Computed values

compound  case  theory  remark  thermochemical threshold energy at 0 K [eV]
gas-phase dissociative ionization e⁻ + MoO2Cl(NMe2) → MoO2Cl + NMe2⁺ + 2 e⁻  -  B2GP-PLYP-D3(BJ)//ωB97X-D3(BJ)  not checked against measurements; a ground state's spin is unsure; the ion is taken intact, though it has a lower isomer  12.70
the gas-phase dissociative electron attachment e⁻ + HfCp2F → HfCp2⁻ + F  -  ωB97M-V//ωB97X-D3(BJ)  not checked against measurements  6.79
the gas-phase dissociative electron attachment e⁻ + TiCl3(NEtMe) → TiCl3 + NEtMe⁻  -  ωB97M-V//ωB97X-D3(BJ)  not checked against measurements  2.33
gas-phase ion-pair formation e⁻ + GaMe2(Me-amd) → GaMe(Me-amd)⁺ + CH3⁻ + e⁻  Me-amd: N,N'-dimethylacetamidinato  B2GP-PLYP-D3(BJ)//ωB97X-D3(BJ)  not checked against measurements  8.40
the gas-phase dissociative ionization e⁻ + Al(tBu)Cl2 → AlCl2 + tBu⁺ + 2 e⁻  -  r2SCAN-D4//ωB97X-D3(BJ)  not checked against measurements  9.43
dissociative electron ionisation of an isolated CHF₂I molecule into CHF₂⁺, atomic iodine and 2 outgoing electrons  -  PBE0-D3(BJ)//ωB97X-D3(BJ)  -  10.98
gas-phase dissociative electron attachment e⁻ + AlMe2(O2CH) → AlMe(O2CH) + CH3⁻  -  PBE0-D3(BJ)//ωB97X-D3(BJ)  not checked against measurements  3.63
gas-phase DEA reaction RuOCl₃ + e⁻ → RuOCl₂ + Cl⁻  -  B2GP-PLYP-D3(BJ)//ωB97X-D3(BJ)  not checked against measurements; a ground state's spin is unsure  -1.21
gas-phase ion-pair formation e⁻ + Si(SiMe3)F3 → SiF3⁻ + SiMe3⁺ + e⁻  -  r2SCAN-D4//ωB97X-D3(BJ)  not checked against measurements  7.61
gas-phase dissociative electron attachment e⁻ + Rh(EtCp) → Rh + EtCp⁻  -  r2SCAN-D4//ωB97X-D3(BJ)  not checked against measurements; a ground state's spin is unsure; an atom's spin-orbit lowering may be too small  1.47
e + Co(CO)(NO)(OH₂) → H₂O + Co(CO)(NO)+ + 2e (dissociative ionization, gas phase)  -  PBE0-D3(BJ)//ωB97X-D3(BJ)  not checked against measurements  8.18
the gas-phase dissociative ionization e⁻ + InCl3(OMe2) → InCl2(OMe2)⁺ + Cl + 2 e⁻  -  PBE0-D3(BJ)//ωB97X-D3(BJ)  not checked against measurements  10.83